polar Pca2₁ Hf0.5Zr0.5O2 containing Sr on 3.12% of cation sites together with compensating O-site vacancies on 1.56% of O sites, (001) film at +1% biaxial strain, one quasi-random Zr16Hf15SrO63 cell, uniform polarization reversal with oxygen crossing the cation planes, through Pbcm; r²SCAN+rVV10 (remark: not checked against measurements); ΔEsw (switching barrier) 149.2 meV per formula unit; relative energy of the reversed state (initial state = 0, dopants not redistributed) 0.8 meV per formula unit; switched charge density along c divided by two (Ps) 66.3 μC/cm²
polar orthorhombic (Pca21) HfO2 with Lu on 6.25% of the cation sites and compensating vacancies on 1.56% of the O sites, (111) film at 0% biaxial strain, one quasi-random Hf30Lu2O63 cell, uniform polarization reversal with the polar and spacer layers swapping roles; r²SCAN (remark: not checked against measurements); ΔEsw (switching barrier) 66.8 meV per formula unit; relative energy of the reversed state (initial state = 0, dopants not redistributed) 13.0 meV per formula unit; switched charge density along c divided by two (Ps) 48.0 μC/cm²
wurtzite ZnS with Mg on 25% of the cation sites, stress-free, one quasi-random Zn36Mg12S48 cell, uniform polarization reversal through the layered hexagonal structure; r²SCAN (remark: not checked against measurements); ΔEsw (switching barrier) 281.7 meV per formula unit; relative energy of the reversed state (initial state = 0, dopants not redistributed) 0.1 meV per formula unit
polar orthorhombic (Pca21) Hf0.5Zr0.5O2 with Al on 6.25% of the cation sites and F on 3.12% of the anion sites, stress-free, one quasi-random Hf15Zr15Al2O62F2 cell, lowest unconstrained path found for polarization reversal in 32 formula units; r²SCAN (remark: not checked against measurements); ΔEsw (switching barrier) 44.2 meV per formula unit
polar Pca2₁ HfO2 containing Pr on 12.5% of cation sites together with compensating O-site vacancies on 3.12% of O sites, stress-free, one quasi-random Hf28Pr4O62 cell, lowest unconstrained path found for polarization reversal in 32 formula units; HSE06 on r²SCAN+rVV10 geometries (remark: not checked against measurements; the polar phase is strongly distorted); ΔEsw (switching barrier) 68.8 meV per formula unit
polar Pca2₁ Hf0.5Zr0.5O2 containing Sc on 12.5% of cation sites together with compensating O-site vacancies on 3.12% of O sites, (001) film at +2% biaxial strain, one quasi-random Hf14Zr14Sc4O62 cell, uniform polarization reversal with oxygen crossing the cation planes, through Pbcm; r²SCAN+rVV10 (remark: not checked against measurements); ΔEsw (switching barrier) 179.6 meV per formula unit; relative energy of the reversed state (initial state = 0, dopants not redistributed) 12.4 meV per formula unit; switched charge density along c divided by two (Ps) 75.0 μC/cm²
wurtzite GaN with 16.7% Sb on the cation sublattice, stress-free, one quasi-random Ga40Sb8N48 cell, lowest unconstrained path found for polarization reversal in 48 formula units; r²SCAN (remark: not checked against measurements; may not be the barrier out of the starting state; the saddle is unconfirmed); ΔEsw (switching barrier) 55.0 meV per formula unit
polar Pca2₁ Hf0.5Zr0.5O2 containing Eu on 6.25% of cation sites together with compensating O-site vacancies on 1.56% of O sites, stress-free, one quasi-random Hf15Zr15Eu2O63 cell, lowest unconstrained path found for polarization reversal in 32 formula units; LDA (remark: not checked against measurements); ΔEsw (switching barrier) 35.8 meV per formula unit
polar orthorhombic (Pca21) ZrO2 with Al on 6.25% of the cation sites and H on 3.12% of the anion sites, stress-free, one quasi-random Zr30Al2O62H2 cell, uniform polarization reversal with oxygen crossing the cation planes, through Pbcm; r²SCAN (remark: not checked against measurements); ΔEsw (switching barrier) 149.4 meV per formula unit; relative energy of the reversed state (initial state = 0, dopants not redistributed) 31.4 meV per formula unit; switched charge density along c divided by two (Ps) 75.5 μC/cm²
polar Pca2₁ Hf0.5Zr0.5O2 containing Ba on 3.12% of cation sites together with compensating O-site vacancies on 1.56% of O sites, (111) film at -2% biaxial strain, one quasi-random Zr16Hf15BaO63 cell, uniform polarization reversal with oxygen crossing the cation planes, through Pbcm; PBEsol (remark: not checked against measurements); ΔEsw (switching barrier) 126.0 meV per formula unit; relative energy of the reversed state (initial state = 0, dopants not redistributed) -4.3 meV per formula unit; switched charge density along c divided by two (Ps) 62.0 μC/cm²
polar Pca2₁ HfO2 containing Mg on 6.25% of cation sites together with compensating O-site vacancies on 3.12% of O sites, (001) film at -2% biaxial strain, one quasi-random Hf30Mg2O62 cell, uniform polarization reversal through the tetragonal structure; r²SCAN+rVV10 (remark: not checked against measurements; the tetragonal structure is distorted); ΔEsw (switching barrier) 47.9 meV per formula unit; relative energy of the reversed state (initial state = 0, dopants not redistributed) 8.5 meV per formula unit; switched charge density along c divided by two (Ps) 50.9 μC/cm²
polar orthorhombic (Pca21) Hf0.25Zr0.75O2 with Y on 6.25% of the cation sites and compensating vacancies on 1.56% of the O sites, stress-free, one quasi-random Zr23Hf7Y2O63 cell, uniform polarization reversal with the polar and spacer layers swapping roles; PBEsol (remark: not checked against measurements); ΔEsw (switching barrier) 37.1 meV per formula unit; relative energy of the reversed state (initial state = 0, dopants not redistributed) 15.8 meV per formula unit; switched charge density along c divided by two (Ps) 48.7 μC/cm²